Within PBE, ordered Ba0.5Ca0.5TiO3 in No. 225 is found to have a computed smallest direct gap of 1.817 eV. Within PBE0@PBE, rock-salt calcium monoselenide is found to have a computed smallest direct gap of 4.839 eV. Experimentally, CaSe (Fm-3m) has a smallest direct gap of 4.9 eV (NaCl type, single crystal, 2 K, direct gap at X point).